Task: estimate the r2SCAN result for the (101) surface of Fe2PtPdNi2 (space group P4/mmm) (5.1 Å film).
Answer: E_surf 2.02 J/m²

Q: What does PBEsol+D3(BJ) give for the (010) surface of LiMgInO3 (space group Imm2, no. 44) (10.7-Å-thick slab) (remark: doubtful: it includes the strain energy of another functional's geometry)?
A: The E_surf is 1.36 J/m².

Q: What does PBEsol give for the (001) surface of LaAs2 (space group P21/c) (5.1 Å film)?
A: The E_surf is 1.01 J/m².

Q: What does HISS give for the (001) surface of BaAgF5 (space group P-1, no. 2) (7.6-Å-thick slab) (remark: doubtful: it includes the strain energy of another functional's geometry)?
A: The E_surf is 0.16 J/m².

Q: What does PBEsol give for the (100) surface of SrO2 (space group Immm) (6.3 Å film)?
A: The E_surf is 0.86 J/m².

Task: estimate the HSE03 result for the (10-11) surface of Mo3N2 (space group R-3c, no. 167) (6.2-Å-thick slab) (remark: doubtful: it includes the strain energy of another functional's geometry).
Answer: E_surf 2.18 J/m²

Q: What does LDA give for the (100) surface of ScNiCu (space group Cmcm, no. 63) (7.9-Å-thick slab) (remark: doubtful: it includes the strain energy of another functional's geometry)?
A: The E_surf is 2.16 J/m².

Q: What does r2SCAN give for the (100) surface of Ni5Ga2Sb (space group I4/mmm) (5.6 Å film)?
A: The E_surf is 1.55 J/m².

Task: estimate the PET-OMat-S (machine-learned potential) result for the (100) surface of Sn2HgS3 (space group I4/mmm, no. 139) (3.9-Å-thick slab).
Answer: E_surf 0.13 J/m²

Q: What does r2SCAN give for the (100) surface of SnPtO4 (space group Cmmm, no. 65) (6.5-Å-thick slab)?
A: The E_surf is 1.47 J/m².

Task: estimate the BEEF-vdW result for the (11-20) surface of Hf3Co2NiSi3 (space group P3m1, no. 156) (5.9-Å-thick slab) (remark: doubtful: it includes the strain energy of another functional's geometry).
Answer: E_surf 1.84 J/m²

Task: estimate the MACE-MPA-0 (machine-learned potential) result for the (100) surface of PtNi2Cu5 (space group I4/mmm, no. 139) (3.6-Å-thick slab).
Answer: E_surf 1.64 J/m²

Q: What does PBEsol give for the (010) surface of SnSi6C (space group Cm) (9.1 Å film)?
A: The E_surf is 1.02 J/m².

Task: estimate the r2SCAN result for the (110) surface of W2Pt3Pd (space group Pmm2, no. 25) (4.5-Å-thick slab).
Answer: E_surf 2.05 J/m²

Task: estimate the PET-MAD-S 1.6 (machine-learned potential) result for the (101) surface of delta′-dititanium nitride (space group I41/amd, no. 141) (11.2-Å-thick slab).
Answer: E_surf 2.56 J/m²

Q: What does PBEsol give for the (10-11) surface of AlB2-type uranium diboride (11.0-Å-thick slab)?
A: The E_surf is 3.00 J/m².

Q: What does SevenNet-l3i5 (machine-learned potential) give for the (100) surface of Sr2TiO3F2 (space group P4/nmm, no. 129) (7.5-Å-thick slab)?
A: The E_surf is 0.46 J/m².

Q: What does r2SCAN give for the (11-20) surface of V2SnO6 (space group P-31m, no. 162) (4.9-Å-thick slab)?
A: The E_surf is 0.91 J/m².

Q: What does LDA give for the (010) surface of ordered K0.5Na0.5TlO (space group Cm, no. 8) (7.1-Å-thick slab) (remark: doubtful: it includes the strain energy of another functional's geometry)?
A: The E_surf is 0.33 J/m².

Task: estimate the PBEsol result for the (100) surface of LaCN2F (space group Cmcm, no. 63) (5.8-Å-thick slab).
Answer: E_surf 0.79 J/m²

Task: estimate the vdW-DF2 result for the (010) surface of CaAu3Sn3 (space group P21/m, no. 11) (9.4-Å-thick slab) (remark: doubtful: it includes the strain energy of another functional's geometry).
Answer: E_surf 0.40 J/m²

Q: What does r2SCAN give for the (11-20) surface of GaAl5 (space group P-6m2, no. 187) (5.7-Å-thick slab)?
A: The E_surf is 0.88 J/m².

Task: estimate the SevenNet-l3i5 (machine-learned potential) result for the (001) surface of PdAgF4 (space group P21/c, no. 14) (5.6-Å-thick slab).
Answer: E_surf 0.15 J/m²

Q: What does r2SCAN+D3(BJ)-ATM give for the (010) surface of TiSnSb (space group Fddd, no. 70) (12.1-Å-thick slab)?
A: The E_surf is 1.16 J/m².

Task: estimate the SevenNet-l3i5 (machine-learned potential) result for the (110) surface of ScTiO (space group P4/nmm) (8.9 Å film).
Answer: E_surf 0.65 J/m²

Task: estimate the HSE06 result for the (100) surface of LaZrSi (space group P4/nmm, no. 129) (4.3-Å-thick slab) (remark: doubtful: it includes the strain energy of another functional's geometry).
Answer: E_surf 1.18 J/m²

Q: What does HSE06 give for the (010) surface of Cs2LiSb (space group Cmcm, no. 63) (13.1-Å-thick slab)?
A: The E_surf is 0.42 J/m².

Task: estimate the HSE06 result for the (100) surface of SrMg2InGe (space group I4mm, no. 107) (9.1-Å-thick slab) (remark: doubtful: it includes the strain energy of another functional's geometry).
Answer: E_surf 0.84 J/m²

Task: estimate the HSE06 result for the (100) surface of Mg7In2Ga2 (space group C2/m, no. 12) (3.4-Å-thick slab) (remark: doubtful: it includes the strain energy of another functional's geometry).
Answer: E_surf 0.79 J/m²

Q: What does HISS give for the (11-20) surface of YCo2Zn (space group R3m, no. 160) (8.0-Å-thick slab) (remark: doubtful: it includes the strain energy of another functional's geometry)?
A: The E_surf is 1.32 J/m².

Task: estimate the r2SCAN result for the (100) surface of La3Zn2Ga (space group Cmmm) (7.8 Å film).
Answer: E_surf 0.84 J/m²

Q: What does HSE06 give for the (001) surface of orthorhombic potassium cyanide (space group Pmmn, no. 59) (15.8-Å-thick slab)?
A: The E_surf is 0.30 J/m².